DFT results

| formula | case | method | remark | result |
|---|---|---|---|---|
| clean surface of Al<sub>2</sub>O<sub>3</sub> in the amorphous phase | surface O atom (bonded to 2 Al, and to Zr of the adsorbate; 0.2 Å above the adsorbate-free surface's top heavy atom; one of 2 alike) beside reacted ZrCl4 (split into Cl3Zr (on Al and O) and Cl (on Al)), coverage 0.90 per nm² | PBEsol ΔSCF on r2SCAN+rVV10 geometries | its lab check passed, but had no case like this; one small patch, and a learned potential made the glass; other products may be lower | O 1s binding energy (referenced to the vacuum level of the adsorbate-free surface, calibrated to one measured line) 537.26 eV; ΔE<sub>B</sub>(O 1s) relative to the substrate line 0.37 eV |
| hydroxylated monoclinic HfO<sub>2</sub>(-111) slab carrying 2.3 terminal OH groups, 2.3 bridging OH groups and 2.3 H<sub>2</sub>O molecules per square nanometer of surface | surface O atom (bonded to 2 H and Hf; donating an H bond to Cl; 0.2 Å above the adsorbate-free surface's top heavy atom) beside reacted HCl (split into Cl (on Hf) and H (on O)), coverage 0.76 per nm² | r2SCAN ΔSCF on r2SCAN+rVV10 geometries | its lab check passed, but had no case like this; other products may be lower | O 1s binding energy (referenced to the vacuum level of the adsorbate-free surface, calibrated to one measured line) 538.57 eV; ΔE<sub>B</sub>(O 1s) relative to the substrate line 3.83 eV; initial-state O 1s chemical shift referenced to the substrate signal 1.97 eV; final-state contribution to the O 1s core-level shift relative to the substrate peak 1.86 eV |
| hydroxylated β-Ga2O3(010), with 5.8 terminal OH and 5.8 bridging OH per nm² | surface O atom (bonded to 2 Ga, and to Ga of the adsorbate; 1.7 Å below the adsorbate-free surface's top heavy atom; one of 2 alike) beside the adsorbed product of the step O-H* + O-GaMe2* → (O)2GaMe* + CH4 (earlier: GaMe3 binds at O-H and loses Me as CH4), coverage 0.73 per nm² | r2SCAN ΔSCF on r2SCAN+rVV10 geometries | its lab check passed, but had no case like this; the product may have lower forms | O 1s binding energy (referenced to the vacuum level of the adsorbate-free surface, calibrated to one measured line) 535.61 eV; ΔE<sub>B</sub>(O 1s) relative to the substrate line -0.13 eV; initial-state O 1s chemical shift referenced to the substrate signal -0.14 eV; final-state contribution to the O 1s core-level shift relative to the substrate peak 0.01 eV |
| α-cristobalite SiO2(101) with 4.9 NH2 per nm² | O atom (in CHO; bonded to C, and to Si of the surface) of reacted CO (turned into CH2NO (with NH2 from the slab, on Si)), coverage 0.61 per nm² | HSE06 ΔSCF on r2SCAN+rVV10 geometries | its lab check passed, but had no case like this; one of several forms of this termination; the surface is metastable, as it has a lower form; other products may be lower | O 1s binding energy (referenced to the vacuum level of the adsorbate-free surface, calibrated to one measured line) 537.40 eV; ΔE<sub>B</sub>(O 1s) relative to the substrate line 1.10 eV |